Calculated properties

Crystal  System  Method  Remark  per-atom atomization energy of the supported cluster, to free atoms and the bare surface [eV]
cluster of 6 Sn atoms on W(110) precovered with 0.5 ML of O at threefold sites in a (2×1) pattern  best structure from the search, no reaction with the substrate  PBEsol  the same calculation in r2SCAN+rVV10 missed its lab check; the program warned about an electronic state; the flat form isn't level  3.69
a 4-atom Nb cluster on bare β-Mo2N(001)  lowest form found, unreacted with the surface  PBEsol  the same calculation in r2SCAN+rVV10 missed its lab check; the program warned about an electronic state  6.80
2-atom platinum nucleus on the surface of monolayer MoSe₂  best structure from the search, no reaction with the substrate  rev-vdW-DF2  the same calculation in r2SCAN+rVV10 missed its lab check; the program warned about an electronic state; the flat form isn't level  3.07
3-atom tin nucleus on the surface of monolayer WS₂  best structure from the search, no reaction with the substrate  rev-vdW-DF2  the same calculation in r2SCAN+rVV10 missed its lab check; the program warned about an electronic state  2.23